{"formula": "a rearranged form of bare monoclinic HfO2(001), after replacing 5.7 O per nm² by 2 F each", "case": "1.05 nm² cell", "xc": "r²SCAN+rVV10", "remark": "from a provisional projection", "mean ICOHP for F-Hf pairs where the added F binds to 2 Hf [eV]": -4.23, "mean ICOBI per F–Hf bond, added F with 2 Hf neighbours": 0.43}